DFT results

Task: estimate the transition-state theory on optB88-vdW//r2SCAN+rVV10 result for the reaction N-[C4H8O]* + Ru(EtCp)(dmpd) → N-Ru(EtCp)* + [C4H8O]dmpd* (Ru(EtCp)(dmpd) = (2,4-dimethylpentadienyl)(ethylcyclopentadienyl)ruthenium) at a full inhibitor layer of butanal (bound by butanal → C4H8O*; 0.9 per nm²) on amorphous Si3N4 with 4.3 NH2 and 4.3 NH per 100 Å² of surface (A = 1.16 nm², P = 10 Pa) (remark: not checked against measurements; crowded by its periodic images; from a constrained structure, not a true saddle; its edge-sharing tetrahedra may be unusually reactive; one patch of a glass that a learned potential made; the slab has a lower form; with estimated vibrations).
Answer: base-10 logarithm of the unimolecular rate constant from the adsorbed state in s⁻¹ at 250 °C -46.8

Task: estimate the optB88-vdW on rev-vdW-DF2 geometries result for an ordered monolayer of the alcohol C4H10O (R-OH → RO* + ½ H2, R = butyl) on bare Co(0001) (3.81 molecules per nm², 1 per cell) (remark: not checked against measurements; uncertain by about 0.2 μB).
Answer: change in spin moment of the ferromagnetic slab upon adsorption 0.1 μB per molecule

Task: estimate the transition-state theory on r2SCAN+rVV10 result for the reaction Hf(OiPr)4 → C12H27HfO4* + H* (by C-H scission; Hf(OiPr)4 = tetraisopropoxohafnium) at a full inhibitor layer of acetic acid (bound by AcOH → C2H3O2* + ½ H2; 7.4 per nm²) on clean (110) surface of tungsten (A = 1.48 nm², P = 10 Pa) (remark: not checked against measurements; from a constrained structure, not a true saddle; the inhibitors move aside, over an unknown barrier; with estimated vibrations).
Answer: activation energy of the reaction from the adsorbed state, from the local Arrhenius slope at 250 °C 4.01 eV, log10(A / s⁻¹) for the reaction from the adsorbed state at 250 °C 9.6, base-10 logarithm of the unimolecular rate constant from the adsorbed state in s⁻¹ at 250 °C -29.0 and log10 of the reactive sticking coefficient at 250 °C -41.3

Task: estimate the r2SCAN on r2SCAN+rVV10 geometries result for a C atom (in C2H5; bonded to 3 H and C) of reacted AlEt3 (split into C4H10Al (on O) and C2H5 (on Ga)) on bare a-InGaZnO4 (at a coverage of 0.86/nm²) (remark: one small patch, and a learned potential made the glass; other products may be lower).
Answer: ground-state Bader charge of C 0.01 e, atoms-in-molecules (AIM) charge on C with the core vacancy present and its charge counted -1.08 e and increase in the adsorbate's Bader electron population with the core hole (an overestimate of the charge transfer) 0.20

Task: estimate the r2SCAN meta-GGA result for sulfur at the Σ5 (310)[001] symmetric tilt grain boundary in bcc molybdenum (ground-state interstitial site, Γ = 1/0.78 atoms/nm²) (remark: this method missed its lab check).
Answer: solute binding energy relative to a substitutional site in bulk Mo, negative if bound -2.25 eV

Q: What does RPBE//r2SCAN+rVV10 give for the reaction Al(HCOO)2* + F* → Al vacancy + AlF(HCOO)2(g) at a top Al atom (originally bonded to 3 O and 3 F) on fluorinated α-Al2O3 (0001) surface with an F coverage of 15.3 nm⁻² (lateral cell area of 1.37 nm²) (remark: not checked against measurements)?
A: The desorption energy of the volatile etch product is 0.46 eV.

Task: estimate the r2SCAN meta-GGA result for a Zn atom (neighbours O at 1.87, 1.96, 1.99 and 2.01 Å; nearest metal Zn at 2.90 Å; 2.32 Å from the defect) at an O vacancy (charge +1; the missing O was bonded to 1 In, 1 Ga and 2 Zn; nearest metals In at 1.6 Å, Zn at 2.3 Å, Zn at 2.5 Å, Ga at 2.7 Å and Zn at 3.5 Å) in amorphous In-Ga-Zn oxide (In:Ga:Zn = 1:1:2) (remark: not checked against measurements; a learned potential made the glass; the isotropic part lacks core polarization; this form is never the stable one in HSE06).
Answer: A_iso(⁶⁷Zn) -8.7 MHz, smallest-magnitude principal component of the zinc-67 hyperfine interaction -7.6 MHz, principal value of A(⁶⁷Zn) with the second-largest magnitude -8.4 MHz and largest-magnitude principal value of the ⁶⁷Zn hyperfine tensor -10.2 MHz

Task: estimate the ωB97M-V/C-PCM//B3LYP-D4 result for the aqueous oxidation of the Ge-Si bond of GeH(SiH3)(OH)-SiH3 (a cluster model of SiGe) by H2O2 (3 further explicit waters, etchant at 1 mol/L, multistep oxidation) (remark: this method missed its lab check).
Answer: free energy of the pre-reaction complex with respect to the isolated reactants at 25 °C 17.8 kJ mol⁻¹, G(TS1) − ΣG(isolated reactants) at 25 °C (Si–O bond formation and 2 H transfers) 83.4 kJ mol⁻¹, free energy of INT1 (bond still intact) relative to isolated reactants at 25 °C 53.8 kJ mol⁻¹, G_rel(TS2) at 25 °C (Ge–Si bond rupture, isolated reactants = 0) 84.7 kJ mol⁻¹, ΔG(INT2) vs. separated reactants (bond broken, site left vacant, 25 °C) 44.6 kJ mol⁻¹ and Gibbs energy of the third transition state relative to the separated reactants (Ge-O forms and O-O breaks, 25 °C) 77.0 kJ/mol

Task: estimate the GGA-PBEsol result for ZrO2 (polar orthorhombic, No. 29) doped with Sc and Nb on 6.25% and 6.25% of the cation sites respectively (stress-free, Zr28Sc2Nb2O64 SQS supercell, one configuration) (remark: not checked against measurements).
Answer: Hill average of the bulk modulus, KH 202 GPa and arithmetic mean of the Voigt and Reuss shear moduli 102 GPa

Q: What does r2SCAN with HSE06 band edges give for a Fe_Cd center in hawleyite (cadmium sulfide) (remark: this method missed its lab check on levels)?
A: The no-phonon line energy for hole trapping by the defect in charge state 0 is 1.19 eV, the structural relaxation energy after a defect of charge 0 captures a hole is 0.28 eV, the average phonon energy for hole capture in charge state 0 is 33 meV, the lower-bound estimate of the Huang–Rhys parameter S for hole trapping in charge state 0 is 8.4, the classical activation barrier to radiationless hole capture at a centre of charge 0 is 0.73 eV and the 300 K emission peak width (FWHM) for capture of a VBM hole by the 0 charge state is 0.30 eV.

Task: estimate the one-shot HSE06 on r2SCAN+rVV10 orbitals and geometries result for a free-standing (101) film of 6 cation layers cut from rutile (P42/mnm) GeO2 (2×1 cell, with 1 NH3 taken up on each face per 46 Å² cell) (remark: this method missed its lab check; sensitive to the arrangement of H; the k-mesh can miss a band edge).
Answer: E_vac − E_VBM(bulk) averaged over both surfaces 6.97 eV

Task: estimate the HSE06 on r2SCAN+rVV10 geometries result for orthorhombic Pca2₁ HfO2 ((111) thin film under +1% biaxial strain) (remark: not checked against measurements).
Answer: calculated band gap 6.11 eV

Task: estimate the DFT-LDA result for w-Al0.75Sc0.25N with 8.33% As on the anion sublattice (stress-free, Al36Sc12N44As4 SQS supercell, one configuration) (remark: the same calculation in r2SCAN+rVV10 missed its lab check).
Answer: piezoelectric coupling coefficient kt^2 16.3 %

Q: What does LAK on r2SCAN geometries give for a Ga atom (bonded to 4 O; to 5 O without the defect; 2.19 Å from the defect) at an O vacancy holding one H (charge -1; as H on metal; the missing O was bonded to 4 Ga; nearest metals Ga at 1.9 Å, Ga at 2.1 Å, Ga at 2.2 Å, Ga at 2.3 Å and Ga at 3.2 Å) in Ga2O3 in the amorphous state (remark: such values missed their lab check; a learned potential made the glass; metals trap two of the electrons, and in HSE06 such forms are almost never as stable as charge +1)?
A: The gallium-71 quadrupolar coupling C_Q is 27.5 MHz.

Q: What does scalar-relativistic Hartree-Fock give for an isolated pair of neutral Tc and Pd atoms (lowest electronic state found, relative to the separate atoms) (remark: not checked against measurements)?
A: The V(r = 1.3 Å) is 49.12 eV, the V(r = 1.4 Å) is 32.21 eV, the V(r = 1.5 Å) is 22.02 eV, the V(r = 1.6 Å) is 15.12 eV, the V(r = 1.8 Å) is 6.221 eV and the V(r = 2 Å) is 2.111 eV.

Task: estimate the r2SCAN+rVV10 result for single Cs atom on freestanding pristine monolayer MoTe2 in the 1H phase (adatom at its adsorption site, supercell with 63 sheet atoms) (remark: the spin state depends on the k-mesh).
Answer: E_HOMO vs. vacuum level on the side with the atom -2.77 eV and energy of the lowest unoccupied state referenced to the atom-side vacuum level -2.64 eV

Task: estimate the r2SCAN+rVV10 result for the reaction MeSH → SMe* + H* (by S-H scission, opening one of the surface's Si-O bonds; MeSH = methanethiol) on amorphous SiO2 with 4.1 OH per nm² (1.45 nm² cell) (remark: one patch of a glass that a learned potential made; the slab has a lower form).
Answer: dTS(H–O) of the bond formed in the reaction 1.22 Å, dTS(S–Si) of the bond formed in the reaction 2.31 Å, S–H separation at the saddle point for the bond that breaks 1.61 Å, O–Si separation at the saddle point for the bond that breaks 1.86 Å and minimum possible magnitude of the transition state's imaginary frequency 973 cm⁻¹

Q: What does GGA-PBEsol give for the rutile polymorph of TiO2 ((111) film at -3% biaxial strain, space group Cm, the ideal rutile cell's axes a ≤ b, single domain at 0 K and fixed strain) (remark: the same calculation in r2SCAN+rVV10 missed its lab check; functionals disagree on how polar it is; seems to include a switch that may be irreversible; the cell is polar, so this may be a frozen ferroelectric's response; r2SCAN+rVV10 missed a lab check of how strain shifts anatase's soft mode; undoped rutile TiO2 comes out much too soft)?
A: The induced OOP polarization at 1 MV/cm (dielectrically softer sense) is 55.37 μC/cm2 and the out-of-plane energy storage density at 1 MV/cm (softer polarity) is 4.95 J/cm³.

Task: estimate the r2SCAN-D4//ωB97X-D3(BJ) result for the gas-phase dissociative electron attachment e⁻ + RhMeF2 → RhMeF + F⁻ (remark: not checked against measurements).
Answer: thermochemical threshold Eth(0 K) 1.14 eV

Q: What does harmonic transition-state theory on optB88-vdW//rev-vdW-DF2 give for Ir(acac)3* → Ir(acac)2* + acac* on O-precovered Ir(111) (5.0 O/nm²) (1.61 nm² cell, acac: acetylacetonate) (remark: the same calculation in rev-vdW-DF2 missed its lab check on clean surfaces' barriers; any barrier to entering the layer is left out; DFT didn't follow the whole path; may be too fast, as any rise to the separated fragments isn't counted)?
A: The log₁₀ of the reaction probability per gas-surface collision at 300 °C, without blocking by the layer is -2.5.

Task: estimate the PBE0-D3(BJ)//ωB97X-D3(BJ) result for the gas-phase dissociation GeCl2(NMe2)2 → GeCl2(NMe2) + NMe2 (remark: not checked against measurements).
Answer: bond cleavage energy at 0 K 2.81 eV

Q: What does rev-vdW-DF2 give for CH3CH* → CH3* + CH* on Pt(111) (remark: not checked against measurements)?
A: The ΔE_rxn (species adsorbed separately) is -0.38 eV.

Q: What does scalar-relativistic r2SCAN give for the Be + P system (two neutral atoms in free space) (lab energies for Be on stationary P, classical scattering off the repulsive wall of the lowest electronic state found) (remark: not checked against measurements)?
A: The nuclear stopping cross-section Sn(E) at E = 129 eV is 72.9 eV Å², the nuclear stopping cross-section Sn(E) at E = 387 eV is 104 eV Å², the nuclear stopping cross-section Sn(E) at E = 1291 eV is 135 eV Å² and the nuclear stopping cross-section Sn(E) at E = 3873 eV is 131 eV Å².

Task: estimate the ωB97M-V//ωB97X-D3(BJ) result for the gas-phase dissociation CoEt(CO)3⁺ → Co(CO)3⁺ + C2H5 (remark: not checked against measurements; far from the other functionals; the double hybrid and the other functionals disagree).
Answer: reaction energy for dissociation at 0 K 1.73 eV

Task: estimate the B2GP-PLYP-D3(BJ)//ωB97X-D3(BJ) result for e + SiI → Si+ + I- + e (ion-pair production, gas phase) (remark: not checked against measurements).
Answer: thermochemical threshold Eth(0 K) 8.11 eV

Task: estimate the ωB97X-D3(BJ) result for the transition state of the gas-phase reaction Hf(CH3O)3Cp + Si(OH)2(OSiH3)2 → Hf(OSi(OH)(OSiH3)2)(CH3O)2Cp + CH3OH (singlet path; second reactant: a molecular model of a geminal silanol; surface modeled: silica).
Answer: interatomic distance R(H-O) of the incipient bond 1.27 Å and Mayer bond order between the bond-forming H and O atoms 0.38

Task: estimate the HSE06 hybrid DFT result for C on O's site next to N on O's site in monoclinic ZrO2 (P21/c) (in its lowest form at each charge) (remark: not checked against measurements).
Answer: (3+/2+) charge transition level above the VBM 2.97 eV, ∂(ε(+3/+2) − E_VBM)/∂P -16 meV/GPa and pressure dependence of the (+3/+2) level depth below EC, d(EC − ET)/dP 13 meV/GPa

Q: What does ωB97M(2)//PBE0-D3(BJ) give for the gas-phase reaction SiMe3(NC4H8) + H2O → SiMe2(NC4H8)(OH) + CH4 (NC4H8: pyrrolidino)?
A: The ΔH_298K for the reaction is -111.1 kJ mol⁻¹.

Q: What does r2SCAN ΔSCF give for a hydroxyl's O at interstitial H (charge -1; with two electrons trapped on metals) in amorphous Ga-Zn-O with Ga:Zn = 1:1 (remark: a learned potential made the glass; some sites may ionize in a larger cell; most sites include a lasting rearrangement of the glass; most sites are probably less stable than at charge +1)?
A: The dispersion (1 s.d.) of oxygen 1s core-level shifts among 8 sites is 0.29 eV.

Q: What does r2SCAN-D4/SMD//B3LYP-D4 give for the aqueous cleavage of the Si-O bond of Si(OSiH3)2(OCH3)-OSiH3 (a cluster model of SiO2) by acid hydrolysis with H3O⁺ (3 further explicit waters, etchant at 1 mol/L, associative path) (remark: this method missed its lab check; probably too high, as the hydronium must stay beside the bond)?
A: The maximum Gibbs energy rise from the reactants or any minimum to a later transition state at 25 °C is 85.9 kJ mol⁻¹ and the base-10 logarithm of the per-bond Eyring rate in s⁻¹ at 25 °C and an etchant concentration of 1 mol L⁻¹ is -2.3.

Task: estimate the HSE06 hybrid DFT result for O-vacancy defect in a-In-Ga-Zn-O of metal composition In:Ga:Zn = 4:2:3 (atomic) (mean over 4 sites with 2 In + 1 Ga + 1 Zn around the O site, Fermi level at the conduction band minimum, against ½O2) (remark: a learned potential made the glass; not checked against measurements).
Answer: formation energy at charge +2 2.51 eV

Task: estimate the PBEsol (partly with r2SCAN force constants) + T-matrix and Boltzmann transport result for a F_C center in diamond (carbon) (charge state q = 0, spin S = 1/2) (remark: the same calculation in r2SCAN missed its lab check; leaves out scattering by the defect's spin or reorientation; from a small supercell, whose images affect the defect strongly).
Answer: κL at 300 K with 1 × 10¹⁷ defects/cm³ 2300 W/mK, 300 K lattice thermal conductivity at a defect density of 1E18 cm-3 2170 W/mK, lattice thermal conductivity κl (300 K, 1e19 defects/cm³) 1520 W/mK, lattice heat conductivity for 1 × 10²⁰ defects per cubic centimetre at 300 K 623 W/mK and phonon thermal conductivity at 300 K and a defect density of 1 × 10²¹ cm⁻³ 218 W/mK